According to HSE06-D3(BJ)//r²SCAN+rVV10, the etch step (*Ge)GeH2(OH) → *GeH + GeH(OH)(g) (GeH(OH) leaving) on Ge(111) with a monolayer of H (one on each outermost Ge atom) (computational cell spanning 1.25 nm² in the surface plane) (remark: r2SCAN+rVV10 missed its lab check on desorption) has a reaction energy ΔE with the products at infinite separation of 1.75 eV. At the r²SCAN+rVV10 level, wurtzite AlN with Sr on 12.5% of the cation sites and Zr on 12.5% of the cation sites (stress-free, one quasi-random Al36Sr6Zr6N48 cell, uniform polarization reversal through the layered hexagonal structure) shows a V‡ per cation site of 23.12 Å³, a c/a ratio at the saddle point of 1.242 and a theoretical Eg (at the transition state) of 2.08 eV. At the r²SCAN on HSE06 geometries level, sulfur incorporated on the oxygen sublattice neighboring tin incorporated on the hafnium sublattice (S_O–Sn_Hf) in baddeleyite-type HfO2 (charge +1, spin 1/2, on the O site with 3 Hf at a mean 2.08 Å, about C1 symmetry, nucleus: Hf with 6 O at 2.03 to 2.23 Å and 1 S at 2.82 Å, 2.82 Å from the atom with the most spin) (remark: this charge is never the stable one) shows a site spin magnetisation (Voronoi-cell integration) of 0.031 electrons. At the optB86b-vdW level, a bilayer of GaSe-type GaInS2 (S-Ga-In-S from the bottom) on SnS2 sliding from AbC AbbA to AbC BccB stacking (sites labeled bottom to top, uppercase for anions and lowercase for cations, strained to the same lattice parameter) (remark: not checked against measurements; this method probably binds layers somewhat too strongly) shows an interlayer binding energy (in AbC AbbA stacking) of 19.55 meV/Å², a sliding barrier per unit cell out of AbC AbbA stacking of 19.11 meV per unit cell, a sliding energy barrier per unit area out of AbC AbbA stacking of 1.615 meV/Å^2 and a sliding barrier out of AbC BccB stacking of 15.74 meV per unit cell. According to ωB97M-V/SMD//B3LYP-D4 with 12 explicit outer waters plus a DLPNO-CCSD(T) correction found without them, the aqueous equilibrium [Au(C2O4)(H2O)2]⁺ ⇌ [Au(C2O4)(OH)(H2O)] + H⁺ (ligand, in any protonation state: oxalate) (remark: the same calculation in ωB97M-V/SMD missed its lab check; the method's mean absolute error on like measurements is 1.9 log units) has an acidity constant pK_a at 25 °C of -1.1. According to DFT (r2SCAN), an O atom (bonded to 1 In and 4 Zn; 3.12 Å from the defect) at interstitial H (charge -1; as H on metal; nearest metals Zn at 1.6 Å, Zn at 1.7 Å, In at 2.8 Å, Zn at 2.8 Å and Zn at 3.3 Å) in amorphous indium zinc oxide with an atomic In:Zn ratio of 1:2 (remark: such values missed their lab check; a learned potential made the glass; usually not the lowest form at this charge) has a ¹⁷O quadrupolar coupling constant C_Q of 2.75 MHz and an asymmetry parameter η of the electric field gradient tensor of 0.39. According to harmonic transition-state theory on RPBE//rev-vdW-DF2, the reaction CoH(PF3)4* → CoH(PF3)3* + PF3* on Co/Si-terminated CoSi(100) precovered with 15.4 Si per nm² (1.56 nm² cell) (remark: the layer is metastable; a lower path, on which other bonds change too, may exist) has a log10(k_rev/s⁻¹) at 300 °C, per site at unit coverages of -1.6 and a log10 of the reactive uptake coefficient per gas-surface collision at T = 300 °C of -20.8. According to binary-encounter-Bethe (BEB) theory on G0W0 levels//ωB97X-D3(BJ), gaseous C2H3 (name: vinyl radical) (remark: not checked against measurements) has an electron energy E_max at peak ionization cross section of 72 eV. At the rev-vdW-DF2 level, ScBr3* → ScBr2* + Br* on Sc-precovered Al/Sc-terminated Al3Sc(111) (10.3 Sc/nm²) (1.16 nm² of surface per periodic cell) (remark: this method missed its lab check on clean surfaces' barriers; an adsorbed state may be short-lived; it may split as it lands) shows a forward activation barrier from the adsorbed reactant of 0.29 eV. At the HSE06 on r²SCAN geometries level, a Zn atom (bonded to 5 O at 1.97 to 2.48 Å) in amorphous gallium zinc oxide with an atomic Ga:Zn ratio of 1:1 (quenched sample no. 7, free of defects) (remark: such values missed their lab check; a learned potential made the glass; the sign means little, as η is near 1) shows a ⁶⁷Zn C_Q of 14.9 MHz. At the PBEsol on HSE06 geometries level, nitrogen incorporated on the oxygen sublattice neighboring sulfur incorporated on the oxygen sublattice (N_O–S_O) in α-quartz SiO2 (P3221) (charge 0, spin 1/2, about C1 symmetry, nucleus: O with 2 Si at 1.60 to 1.61 Å, 5.37 Å from the atom with the most spin) shows a ¹⁷O isotropic hyperfine coupling constant of -2.27 MHz, a uniaxial hyperfine constant b of the oxygen-17 nucleus (A∥ = a + 2b) of -2.39 MHz, a ¹⁷O quadrupolar coupling constant CQ of -5.06 MHz and a site spin magnetisation (Voronoi-cell integration) of 0.015 electrons. According to DFT (r2SCAN), a Ga vacancy with 3 added H near the amorphous Al2O3/amorphous InGaZnO4 interface (z = 2.2 Å into amorphous InGaZnO4, with z = 0 at interface 1) (remark: one site in one model; the glass itself may hold the carrier; the passivant doesn't stay bonded at the defect; the defect moves or rebonds away from this site; includes a wider rearrangement of the stack; its depth differs with its charge; the same calculation in HSE06 missed its lab check) has an ε(+2/0) − E_VBM, a-InGaZnO4 of 0.43 eV. At the rev-vdW-DF2 level, the reaction Al(dmap)(CH3)2* → Al(CH3)2* + dmap* on Al-terminated NiAl(100) (dmap: 1-dimethylamino-2-propoxide) shows an Al–O distance in the transition state, breaking bond of 2.79 angstrom, an absolute value of the transition-state imaginary frequency, frozen slab of 119 cm⁻¹, a net Bader charge of the adsorbate at the transition state of -1.66 e and a ZPE(TS) − ZPE(reactant state) of -0.03 eV. At the r²SCAN+rVV10 on rev-vdW-DF2 geometries level, an ordered monolayer of the alcohol C18H38O (R-OH → RO* + H*, R = octadecyl, H* on a surface anion) on adsorbate-free rutile-type SnO2(110) (4.66 molecules/nm², 2 per cell) (remark: this kind of calculation missed its lab check; sensitive to the slab's thickness; such changes were mostly too negative; protons moved, so the layer isn't quite the equation's product) shows a work function change upon coating (vacuum level shift, no band bending) of -2.22 eV. According to HSE06 on r²SCAN geometries, an H atom (neighbours Zn at 1.61 Å (which has 3 O), Zn at 1.76 Å (4 O); nearest O at 2.60 and 2.71 Å) at interstitial H (charge -1; as H on metal; nearest metals Zn at 1.6 Å, Zn at 1.8 Å, Zn at 3.1 Å, Zn at 3.2 Å and Ga at 3.3 Å) in amorphous gallium zinc oxide with an atomic Ga:Zn ratio of 1:5 (remark: such values missed their lab check, which had only other elements; a learned potential made the glass; usually not the lowest form at this charge) has a quadrupolar coupling C_Q(²H) of 0.093 MHz and an asymmetry parameter η of the electric field gradient tensor of 0.02. At the r²SCAN molecular dynamics level, the Al primary knock-on atom (PKA) in AlAs (F-43m) (T = 0 K, N = 144 atoms, CN = 4 (As), PKA direction [1 1 0.17], 28° off the PKA→As bond vector, impact parameter b = 0.5 Å to Al 4.0 Å ahead) (remark: not checked against measurements) shows a threshold displacement energy for any permanent damage of 16.4 eV and a minimum recoil energy to create a vacancy–interstitial pair of either the recoiling atom or another atom of 16.4 eV. At the HSE06 ΔSCF level, an O atom (bonded to 1 H at 1.01 Å and 2 Ge at 1.89 to 1.98 Å; bonded to the added H; 0.6 Å into the amorphous GeO2 from the interface) at interstitial H (charge +1; 1.0 Å into the amorphous GeO2 from the interface) in a stack of GeO2 on (001) germanium (remark: atoms' shifts narrowly missed their lab check; one small model of the interface) shows a ΔBE (O 1s, same atom, with defect minus without) of 2.35 eV. According to DFT (PBEsol), the band of the wag of NH2 bonded to Ga (4 modes per cell) at the reacting site before the step N-H* + HfCl4 → N-HfCl3* + HCl on GaN(10-10) slab with a single H adsorbed on every top-layer N and a single NH2 on every top-layer Ga (cell covering 1.0 square nanometres) has a harmonic band position averaged over modes with intensities as weights of 698 cm⁻¹. According to r²SCAN + Kubo-Greenwood on PBEsol geometries, random substitution of aluminum by tantalum in RuAl (Pm-3m) (c = 2.8/100 per lattice site, or 6% relative to Al sites only, static ions, directional average) has a residual (zero-temperature) resistivity of 11.2 μΩ cm and a ρ_res/c (c = defect concentration) of 4.0 μΩ cm per % of sites. According to HSE06 on r²SCAN geometries, an H atom (of a hydroxyl; nearest O at 0.976 and 2.05 Å; its O has Ga at 1.92 Å (which has 4 O), In at 2.13 Å (6 O)) at interstitial H (charge +1; as a hydroxyl; nearest metals Ga at 2.5 Å, In at 2.6 Å, Ga at 2.7 Å, Ga at 2.8 Å and In at 3.2 Å) in amorphous In-Ga oxide (In:Ga = 1:2) (remark: such values missed their lab check, which had only other elements; a learned potential made the glass) has a quadrupolar coupling C_Q(²H) of 0.262 MHz and an asymmetry parameter η of the electric field gradient tensor of 0.08. According to r²SCAN with half a core hole, an O atom (neighbours In at 2.07 Å (which has 6 O), In at 2.07 Å (6 O), In at 2.15 Å (6 O)) in amorphous indium zinc oxide with an atomic In:Zn ratio of 5:1 (non-defective cell, melt-quench realization 2, spectrum broadened by 1 eV, photon energies calibrated using the experimental ZnO peak) (remark: not checked against measurements; a learned potential made the glass) has a σ_peak (O K-edge absorption, 1st of 4 peaks) of 1.31 Mb, a σ_peak (O K-edge, 2nd of 4 peaks) of 0.82 Mb, an oxygen K-edge X-ray absorption cross section at peak 3 of 4 of 0.47 Mb and an O K-edge NEXAFS peak height (absolute cross section, 4th of 4 peaks) of 0.38 Mb. According to optB86b-vdW on r²SCAN geometries, interstitial Ni in ZrC (Fm-3m) (remark: not checked against measurements) has an E_sol(Ni) vs. bulk Ni of 4.38 eV. According to r²SCAN+rVV10//rev-vdW-DF2, the reaction Si3H8* + F* → SiH3SiH2SiH2* + HF* on Si-terminated PtSi(011) (axes b < a < c) precovered with 5.1 F per nm² (1.58 nm² of surface per periodic cell) (remark: the same calculation in rev-vdW-DF2 missed its lab check on clean surfaces' barriers; the clean surface's value is doubtful) has a transition-state energy relative to that on the clean surface, both referenced to the gas phase of 1.33 eV. At the r²SCAN on r²SCAN+rVV10 geometries level, the reaction Zn-O + H2 → Zn-H + H-O of one molecule with one Zn-O bond in Zn2SiO4 in non-crystalline form (reaction at one typical 1.87 Å bond, where the attacked Zn has 4 O ligands and the departing O binds 1 Si and 2 Zn at 111° and 127° to that bond) (remark: barely checked against measurements; a learned potential made the glass; probably about 0.2 eV too low, to judge by coupled cluster on molecules; the search is unsure in glasses with a metal; reducing the cations instead may be far more favourable) shows an ETS (vs. free gas + empty glass) of 1.68 eV and a ΔE‡ relative to the molecule's lowest minimum beside the bond of 1.67 eV. According to DFT-LDA, perovskite SrZrO3 with 1 Sc for Zr and 1 F for O in 8 formula units (lowest arrangement found, stress-free, space group P1, pseudocubic axes a ≤ b ≤ c) (remark: not checked against measurements; includes local shifts around the defects) has a mean Zr polar displacement ⟨ua⟩ of 0.021 angstrom, an avg. Zr polar shift ∥ b of 0.001 angstrom, an average polar displacement of Zr along c of 0.005 angstrom and an ionic contribution to the polarization based on formal charges of 1.7 μC/cm2. At the DFT (r2SCAN) level, interstitial H in non-crystalline In-Ge oxide of metal ratio In:Ge = 5:1 (H attached to In (1.80 Å) and a second In (2.16 Å), 2.47 Å from the closest O, charge state q = -1) (remark: a learned potential made the glass; this method's wavenumbers just missed their lab check) shows a highest H vibrational frequency in the harmonic approximation of 1516 cm⁻¹ and a Bader charge of the hydrogen atom of -0.41 e. At the hybrid DFT (HSE06) level, a gallium dangling bond back-bonded to three nitrogen atoms near the interface of SiO2 on polar GaN faces (0.7 Å into the GaN from interface 1, the Ga face, (0001), of GaN against SiO2, total charge 0, reaction: Ga• + HCl → Ga-Cl + H) (remark: one path at one site in one model; the released atom ends up bonded, not free; an end point may not be fully relaxed; more than one step, with one saddle converged; not checked against measurements) shows a transition-state energy relative to the isolated neutral dangling bond and gas-phase HCl of 1.60 eV. At the RPBE on r²SCAN geometries level, vacancy-mediated migration of iron in IrO2 (P42/mnm) (on the Ir sublattice, in a pair with one Ir vacancy) (remark: not checked against measurements) shows a vacancy–solute binding energy, positive for attraction of 0.00 eV. At the r²SCAN+rVV10 level, the removal of one surface atom as Ge(g) on initially bare Si0.5Ge0.5(100)-p(2×2) with buckled dimers after adsorption of 9.8 O per nm² (simulation cell with a 1.23 nm² cross-section parallel to the surface) (remark: not checked against measurements; a rebuilt layer, which a real surface needn't reach; an upper bound; one random arrangement of the alloy) shows an energy of removal at the most favourable site found, using surface ligands where any are needed of 6.48 eV. At the level of a mean-field microkinetic model on optB88-vdW//rev-vdW-DF2 (worse than guessing on published processes), thermal ALD of Mo5Si3 on Si-terminated Mo5Si3(110) using Mo(N(CH3)2)4 followed by SiH3N(CH3)2 (doses: 10 Pa for 2 s then 100 Pa for 10 s, with 5 s purges) (remark: this model missed its lab check; growth from the precursor alone may be false; the model has no sink for the precursor's carbon, so any that stays limits growth; saturation is unsure, as dense layers rebuild the surface; no growth of Mo5Si3, with solid C favoured; that may be false, as this functional puts deposition too far uphill) shows a net Mo atom uptake per ALD cycle at 100 °C of 0.00 atoms/nm² and a net Si atom uptake per ALD cycle at 100 °C of 0.026 atoms/nm². At the G0W0@ωB97X-D3(BJ)//ωB97X-D3(BJ) level, gaseous SiHMeCl2 (name: dichloro(methyl)silane) shows a binding energy of the occupied level numbered 7 from the HOMO, degenerate sets counted once of 17.7 eV. At the PBEsol ΔSCF on r²SCAN+rVV10 geometries level, a C atom (bonded to 3 H and Al) of intact adsorbed AlMeCl2 on (2×1)-reconstructed Si(100) surface with one Si–OH and one Si–H per dimer, all Si–OH on the same side of the row (0.85 nm⁻² coverage) (remark: its lab check passed, but had no case like this; the surface is metastable, as it has a lower form) shows a C 1s binding energy (referenced to the vacuum level of the adsorbate-free surface, calibrated to one measured line) of 288.31 eV.